* Ge2 Li1 Na1 (C2/c, #15): PBE (remark: doubtful: the gap is so narrow that the bands may be inverted) hole effective mass (harmonic mean over directions) 0.801 m_e
* Ca1 Cd1 Sn2 (Amm2, #38): PBEsol a 4.331 Å, lattice constant b 4.557 Å, c lattice constant 11.06 Å, calculated density 5.933 g/cm^3, average nearest-neighbor distance ⟨d_NN⟩ 3.013 Å